First-principles data

crystal, space group, system, theory, remark, electron affinity [eV], measured
GdTiO3, Pnma, "(100) surface, 5.6 Å film", DFT (r2SCAN), doubtful, 2.9, -
GaAl4P2Sb3(0 1 0), Cm, 4.2 Å slab, DFT (r2SCAN), -, 3.6, -
AuAlS2(0 1 0), P2/c, 14.1 Å slab, r2SCAN+rVV10, -, 3.9, -
Sn4GeS4Se6, Cm, "sheet, 2 layers", rVV10, -, 5.8, -
La2O3(0001), R-3c, 10.3 Å slab, DFT (r2SCAN), -, 0.5, La2O3 (P-3m1): electron affinity 1.9 eV
RbTl2F7(1 0 0), Cmmm, 13.8 Å slab, DFT (r2SCAN), -, 6.4, -
CsCuBr3(1 0 0), I4/mmm, 11.0 Å slab, DFT (r2SCAN), -, 6.0, -
AgTlI2, I4/mcm, "(100) surface, 12.3 Å film", DFT-PBEsol, -, 4.5, -
RaCd2P2, I4/mmm, "(100) surface, 8.5 Å film", mTASK, -, 1.9, -
MnSn2O2Cl2, C2/m, "free-standing 2D crystal, 1-layer slab", r2SCAN+rVV10, not the ground state, 3.4, -
CsAuClF2(0 1 0), C2/m, 9.8 Å slab, DFT (r2SCAN), -, 5.0, -
MgHfAs2(11-20), R3m, 3.8 Å slab, r2SCAN+SOC, -, 4.4, -
GaAlNSb(0 1 0), Cc, 7.5 Å slab, DFT (r2SCAN), -, 3.7, -
Tl2ZrBr6, -, "thin film exposing the (001) face, thickness ≈ 12 Å, indices referred to the ordered cell", TM, -, 3.9, -
Fr2HCl, R-3m, "(11-20) surface, 14.2 Å film", hybrid DFT (HSE06), -, 0.8, -
Sc2V3O8(1 0 0), C2/m, 5.0 Å slab, DFT (r2SCAN), -, 1.1, -
SrAuBiSe3(0 1 0), P21/m, 12.2 Å slab, DFT (r2SCAN), -, 4.1, -
Bi2SeO6, Ccce, "(110) surface, 5.3 Å film", DFT (r2SCAN), -, 3.1, -
RbLiCdS2(0 1 0), C2/m, 8.4 Å slab, HISS, -, 2.3, -
KCO2H(1 0 0), Cmcm, 11.7 Å slab, r2SCAN+D3(BJ), -, 2.4, -
CsBr3(0 1 0), Pnma, 13.1 Å slab, DFT (r2SCAN), -, 3.8, -
ZnSb2(0 0 1), P21/c, 12.9 Å slab, BEEF-vdW, -, 4.3, -
La2Ti2O7(1 1 0), C2/m, 11.6 Å slab, vdW-DF2, -, 2.7, -
CaBi2O4(1 1 0), Fdd2, 8.2 Å slab, DFT-PBEsol, -, 2.2, -
AlB2N2P(1 0 0), I-4m2, 8.9 Å slab, DFT (r2SCAN), -, 3.7, -
Mo5S6Se4, Cm, "sheet, 2 layers", rVV10, -, 4.3, -
Bi3InTe6, Cmc21, "(110) surface, 9.6 Å film", SCAN+rVV10, -, 4.6, -
InAlBi2, I-42d, "(110) surface, 4.6 Å film", rev-vdW-DF2, -, 3.9, -
FeSbSe(1 0 0), P21/c, 11.3 Å slab, DFT (r2SCAN), -, 4.7, -
PbSnO3(11-20), R-3, 5.5 Å slab, DFT (LDA), -, 3.8, -
K2TlVSe4, I-42m, "(100) surface, 7.8 Å film", DFT (LDA), -, 4.4, -
ZrSHCl, R3m, "free-standing 2D crystal, 2L", mBEEF, doubtful, 6.0, -